We ran LAK on r²SCAN geometries on a Zn atom (neighbours O at 2.00, 2.07, 2.09 and 2.15 Å; H at 1.66 Å; nearest metal Zn at 2.85 Å; 1.66 Å from the defect) at interstitial H (charge -1; as H on metal; nearest metals Zn at 1.7 Å, Zn at 1.7 Å, Ga at 2.5 Å, Zn at 3.0 Å and Ga at 3.2 Å) in amorphous mixed oxide of indium, gallium and zinc in the atomic proportions 1:1:2 (remark: such values missed their lab check; a learned potential made the glass; usually not the lowest form at this charge) and found that its ⁶⁷Zn quadrupolar coupling constant C_Q is 26.5 MHz and its η (EFG) is 0.33. When a Zn atom (bonded to 4 O; 3.74 Å from the defect) at an O vacancy holding two H (charge +2; as one H on metal and a hydroxyl; the missing O was bonded to 3 In and 1 Zn; nearest metals In at 2.1 Å, In at 2.1 Å, In at 2.6 Å, Zn at 2.7 Å and Ga at 3.2 Å) in a-InGaZnO4 (cooling rate 3 K/ps) is calculated with HSE06 on r²SCAN geometries (remark: such values missed their lab check; a learned potential made the glass), the ⁶⁷Zn quadrupolar coupling constant C_Q is -26.6 MHz. We ran r2SCAN on a Zn atom (bonded to 4 O; 3.93 Å from the defect) at an O vacancy holding one H (charge +1; as H on metal; the missing O was bonded to 3 In and 1 Zn; nearest metals Zn at 2.0 Å, In at 2.1 Å, In at 2.2 Å, In at 2.7 Å and Zn at 2.8 Å) in amorphous In-Zn oxide (In:Zn = 1:3) (remark: such values missed their lab check; a learned potential made the glass) and found that its ⁶⁷Zn quadrupolar coupling constant C_Q is -24.3 MHz and its η (EFG) is 0.55. When a Zn atom (bonded to 3 O; 3.78 Å from the defect) at an O vacancy (charge 0; the missing O was bonded to 2 In and 2 Zn; nearest metals In at 2.1 Å, Zn at 2.1 Å, Zn at 2.6 Å, In at 3.2 Å and In at 3.5 Å) in amorphous mixed oxide of indium, gallium and zinc in the atomic proportions 4:2:3 is calculated with HSE06 on r²SCAN geometries (remark: such values missed their lab check; a learned potential made the glass; it may ionize in a larger cell; includes a lasting rearrangement of the glass), the ⁶⁷Zn quadrupolar coupling constant C_Q is 50.9 MHz. When a Zn atom (bonded to 3 O; to 4 O without the defect; 2.36 Å from the defect) at an O vacancy holding one H (charge -1; as H on metal; the missing O was bonded to 1 Ga and 3 Zn; nearest metals Ga at 1.7 Å, Zn at 2.0 Å, Zn at 2.5 Å, Zn at 2.6 Å and Zn at 3.3 Å) in amorphous mixed oxide of indium, gallium and zinc in the atomic proportions 1:1:4 is calculated with HSE06 on r²SCAN geometries (remark: such values missed their lab check; a learned potential made the glass; it may ionize in a larger cell; metals trap two of the electrons, and in HSE06 such forms are almost never as stable as charge +1; includes a lasting rearrangement of the glass), the ⁶⁷Zn quadrupolar coupling constant C_Q is 38.6 MHz. We ran LAK on r²SCAN geometries on a Zn atom (bonded to 5 O; 3.86 Å from the defect) at interstitial H (charge -1; as H on metal; nearest metals Zn at 1.7 Å, Zn at 1.8 Å, In at 2.2 Å, Zn at 3.3 Å and Zn at 3.3 Å) in amorphous InZnO_x (In/Zn = 1/1) (remark: such values missed their lab check; a learned potential made the glass; usually not the lowest form at this charge; includes a lasting rearrangement of the glass) and found that its ⁶⁷Zn quadrupolar coupling constant C_Q is -18.3 MHz. When a Zn atom (bonded to 4 O; 3.63 Å from the defect) at an O vacancy holding two H (charge 0; as two H on metals; the missing O was bonded to 2 Ga and 1 Zn; nearest metals Ga at 1.7 Å, Zn at 1.9 Å, Ga at 2.9 Å, Zn at 3.4 Å and Zn at 3.6 Å) in amorphous GaZnO_x (Ga/Zn = 1/5) is calculated with LAK on r²SCAN geometries (remark: such values missed their lab check; a learned potential made the glass; includes a lasting rearrangement of the glass), the ⁶⁷Zn quadrupolar coupling constant C_Q is 36.1 MHz. We ran LAK on r²SCAN geometries on a Zn atom (bonded to 4 O at 1.97 to 2.02 Å) in amorphous mixed oxide of indium, gallium and zinc in the atomic proportions 1:3:6 (non-defective cell, melt-quench realization 2) (remark: such values missed their lab check; a learned potential made the glass) and found that its ⁶⁷Zn quadrupolar coupling constant C_Q is 17.3 MHz. We ran LAK on r²SCAN geometries on a Zn atom (bonded to 4 O; 3.16 Å from the defect) at interstitial H (charge -1; as H on metal; nearest metals Zn at 1.6 Å, In at 2.1 Å, Zn at 2.5 Å, Ga at 2.5 Å and Zn at 3.2 Å) in amorphous mixed oxide of indium, gallium and zinc in the atomic proportions 2:1:2 (remark: such values missed their lab check; a learned potential made the glass; usually not the lowest form at this charge; includes a lasting rearrangement of the glass) and found that its ⁶⁷Zn quadrupolar coupling constant C_Q is 13.8 MHz. When a Zn atom (bonded to 4 O at 1.93 to 2.05 Å) in amorphous In-Zn oxide (In:Zn = 1:5) (defect-free, quenched sample 1) is calculated with LAK on r²SCAN geometries (remark: such values missed their lab check; a learned potential made the glass), the ⁶⁷Zn quadrupolar coupling constant C_Q is 19.8 MHz. We ran r2SCAN on a Zn atom (bonded to 4 O; 2.94 Å from the defect) at an O vacancy holding one H (charge +1; as H on metal; the missing O was bonded to 3 Ga; nearest metals Ga at 2.0 Å, Ga at 2.4 Å, Ga at 2.5 Å, Ga at 3.1 Å and Zn at 3.5 Å) in amorphous GaZnO_x (Ga/Zn = 5/1) (remark: such values missed their lab check; a learned potential made the glass) and found that its ⁶⁷Zn quadrupolar coupling constant C_Q is -24.6 MHz and its η (EFG) is 0.78. We ran HSE06 on r²SCAN geometries on a Zn atom (bonded to 4 O at 1.94 to 2.13 Å) in amorphous Ga-Zn oxide (Ga:Zn = 1:2) (defect-free, quenched sample 2) (remark: such values missed their lab check; a learned potential made the glass) and found that its ⁶⁷Zn quadrupolar coupling constant C_Q is 31.6 MHz. When a Zn atom (bonded to 4 O; 3.00 Å from the defect) at an O vacancy holding two H (charge 0; as two H on metals; the missing O was bonded to 4 In; nearest metals In at 2.3 Å, In at 2.6 Å, In at 2.6 Å, In at 2.8 Å and Zn at 3.0 Å) in amorphous In-Zn oxide (In:Zn = 1:2) is calculated with r2SCAN (remark: such values missed their lab check; a learned potential made the glass), the ⁶⁷Zn quadrupolar coupling constant C_Q is 17.2 MHz and the η (EFG) is 0.07. We ran HSE06 on r²SCAN geometries on a Zn atom (bonded to 4 O; 2.54 Å from the defect) at an O vacancy (charge +2; the missing O was bonded to 2 In and 2 Zn; nearest metals Zn at 2.1 Å, In at 2.4 Å, In at 2.5 Å, Zn at 2.5 Å and In at 3.2 Å) in amorphous In-Ga-Zn oxide (In:Ga:Zn = 3:1:2) (remark: such values missed their lab check; a learned potential made the glass) and found that its ⁶⁷Zn quadrupolar coupling constant C_Q is 21.0 MHz. We ran LAK on r²SCAN geometries on a Zn atom (bonded to 5 O at 1.94 to 2.26 Å) in amorphous InZnO_x (In/Zn = 2/1) (non-defective cell, melt-quench realization 1) (remark: such values missed their lab check; a learned potential made the glass) and found that its ⁶⁷Zn quadrupolar coupling constant C_Q is 21.9 MHz. When a Zn atom (neighbours O at 1.91, 1.98, 2.02 and 2.04 Å; nearest metal Zn at 2.99 Å; 3.75 Å from the defect) at interstitial H (charge +1; as a hydroxyl; nearest metals Zn at 2.4 Å, In at 2.5 Å, In at 2.8 Å, In at 3.0 Å and In at 3.1 Å) in amorphous mixed oxide of indium, gallium and zinc in the atomic proportions 5:1:3 is calculated with r2SCAN (remark: such values missed their lab check; a learned potential made the glass), the ⁶⁷Zn quadrupolar coupling constant C_Q is 37.4 MHz and the η (EFG) is 0.43. When a Zn atom (bonded to 4 O at 1.92 to 2.07 Å) (the highest in coupling of 3 such) in amorphous mixed oxide of indium, gallium and zinc in the atomic proportions 2:1:3 (non-defective cell, melt-quench realization 2) is calculated with r2SCAN (remark: such values missed their lab check; a learned potential made the glass), the ⁶⁷Zn quadrupolar coupling constant C_Q is 23.8 MHz and the η (EFG) is 0.36. We ran r2SCAN on a Zn atom (bonded to 5 O at 1.94 to 2.41 Å) in amorphous mixed oxide of indium, gallium and zinc in the atomic proportions 1:3:2 (non-defective cell, melt-quench realization 2) (remark: such values missed their lab check; a learned potential made the glass) and found that its ⁶⁷Zn quadrupolar coupling constant C_Q is 26.6 MHz and its η (EFG) is 0.44.